r²SCAN on r²SCAN+rVV10 geometries gives a surface W atom (bonded to 2 H and 10 W, and to 2 C of the adsorbate; 0.2 Å above the adsorbate-free surface's top heavy atom) beside intact adsorbed (2,4-dimethylpentadienyl)(ethylcyclopentadienyl)ruthenium on W(110) (clean surface) (adsorption density 0.88 nm⁻²) (remark: partly dissociated, with a bond stretched by over 18%) a ground-state QTAIM charge of W of 0.26 e and a Bader charge on W in the core-hole state, including the charge of the hole of -0.28 e.
DFT-r2SCAN gives a W atom (bonded to 1 O at 2.38 Å, 10 W at 2.67 to 3.18 Å and 1 Hf at 3.23 Å; in the electrode's outer plane) in a stack of monoclinic HfO2(010) between W(110) electrodes (remark: one small model of the interface) a ground-state QTAIM charge of W of -0.09 e.
DFT-r2SCAN predicts that a substitutional W impurity at the Ta site (W_Ta) in TaC in Fm-3m has a partial charge on tungsten from Bader analysis of 1.63 e, a magnetic moment on the W atom of 0.0 μ_B, a relaxation volume of -1.5 Å^3 and a shortest tungsten-carbon distance of 2.22 Å.
r²SCAN on r²SCAN+rVV10 geometries predicts that a W atom (in C4O4W; bonded to 4 C, and to O and 2 Ir of the surface) of reacted W(CO)6 (split into C4O4W (on Ir and O) and 2 × CO (on Ir)) on Ir(111)-(2×2) with 0.25 ML of O in fcc sites (adsorption density 0.98 nm⁻²) (remark: other products may be lower) has a ground-state QTAIM charge of W of 1.57 e, a Bader charge on W in the core-hole state, including the charge of the hole of 1.21 e and an increase in the adsorbate's Bader electron population with the core hole (an overestimate of the charge transfer) of 1.06.
DFT-r2SCAN gives the N–P complex (N_Se–P_Se) in 2H-WSe2 (2H stacking, cell parameters taken from experiment, defect charge 0) a QTAIM charge of a single W atom 1.5 Å away from the defect centre of 1.31 e, a QTAIM charge of a single W atom 2.7 Å away from the defect centre of 1.32 e, a QTAIM charge of a single W atom 2.8 Å away from the defect centre of 1.08 e, a mean Bader charge per atom for 2 Se atoms lying 2.8 Å from the defect center of -0.55 e, a QTAIM charge of a single Se atom 3.3 Å away from the defect centre of -0.55 e and a QTAIM charge of a single W atom 3.5 Å away from the defect centre of 1.32 e.
r²SCAN on r²SCAN+rVV10 geometries gives a W atom (in F5W; bonded to 5 F, and to O of the surface) of the adsorbed product of the step O-H* + WF6 → O-WF5* + HF on hydroxylated α-Al2O3(0001), with 15.3 bridging OH per nm² (coverage 0.73 per nm²) (remark: the product may have lower forms) a ground-state QTAIM charge of W of 3.32 e.
DFT-r2SCAN gives the Cl–N complex (Cl_S–N_S) in tungstenite (WS2) in P63/mmc (2H polytype, at the measured lattice, charge 0, atom: W with 1 N at 2.01 Å, 4 S at 2.39 to 2.40 Å and 1 Cl at 2.52 Å, 2.0 Å from the defect) a W Bader charge q (ground state) of 1.54 e and a defect-induced change in the Bader charge on tungsten of 0.16 e.
DFT-r2SCAN gives the W–F complex (W_In–F_i) in ZnGaInO4 in P2/m (Ga and Zn ordered in rows, charge +2, on the In site with 6 O at 2.17 to 2.23 Å, atom: W with 6 O at 1.75 to 2.09 Å, part of the defect) a W Bader charge q (ground state) of 3.01 e.
r²SCAN on r²SCAN+rVV10 geometries gives a W atom (bonded to 2 O and 2 Cl) of gaseous dichlorodioxotungsten (WO2Cl2) (molecule in vacuo) a ground-state QTAIM charge of W of 2.59 e and a Bader charge on W in the core-hole state, including the charge of the hole of 2.42 e.
DFT-r2SCAN predicts that W_Ti in a-Ti47N33O20 (average over sites) (remark: a learned potential made the glass) has an atoms-in-molecules (AIM) charge on W of 1.39 e, a volume of the Bader basin of W of 13.4 Å^3, a local magnetic moment of W of 0.0 μ_B and a distance from W to its nearest neighbor of 2.05 Å.
r²SCAN on r²SCAN+rVV10 geometries predicts that a W atom (in F4HW; bonded to H and 4 F, and to 2 O of the surface) of the adsorbed product of the step O-WF5* + Si2H6 → O-WHF4* + SiH2(SiH3)F (earlier: WF6 binds at O-H and loses F as HF) on (101)-oriented α-cristobalite SiO2 with a single-silanol surface concentration of 4.9 × 10¹⁴ cm⁻² (adsorption density 0.61 nm⁻²) (remark: the product may have lower forms; less sure, as electrons probably drifted into a level that the hole pulls down) has a Bader charge on W in the core-hole state, including the charge of the hole of 2.85 e and an increase in the adsorbate's Bader electron population with the core hole (an overestimate of the charge transfer) of 0.44.
r²SCAN+rVV10 predicts that W adatom on free-standing single-layer 1T-PtSe2 with a V_Pt monovacancy (as adsorbed, bottom-side approach) (remark: the atom pulls one of the sheet's from its place) has an atoms-in-molecules (AIM) charge on W of 1.31 e, a Hirshfeld magnetic moment of W of 0.99 μ_B, a total spin magnetic moment of 2 μ_B, a r_min(W–Se) of 2.47 Å and a r_min(W–Pt) of 2.97 Å.